Simulation summary

Compound, System, Functional, Remark, Result
chlorinated monoclinic HfO₂(1̄11) surface with 2.3 terminal and 6.9 bridging Cl atoms per nm², "tricarbonyl(trimethylenemethane)ruthenium adsorbed, 1.31 nm² supercell, gas pressure 10 Pa", transition-state theory on optB88-vdW//r²SCAN+rVV10, not checked against measurements; includes the strain of a crowded layer, "common logarithm of the fraction of sites occupied by the intact molecule at equilibrium at 250 °C, disregarding reactions -7.8"
bare TiN(100) slab, "dicarbonyl(cyclopentadienyl)(ethyl)ruthenium adsorbed on a full inhibitor layer of acetic acid (bound by AcOH → C2H3O2* + ½ H2; 5.6 per nm²), less one molecule per cell,, 1.78 nm² of surface per supercell", transition-state theory on rev-vdW-DF2//r²SCAN+rVV10, not checked against measurements; with estimated vibrations, Arrhenius parameter Ea of molecular desorption at 250 °C 0.92 eV; log10 of the first-order rate constant for molecular desorption in s⁻¹ at 150 °C 6.9; log10 of the first-order rate constant for molecular desorption in s⁻¹ at 250 °C 9.1; log10 of the first-order rate constant for molecular desorption in s⁻¹ at 350 °C 10.5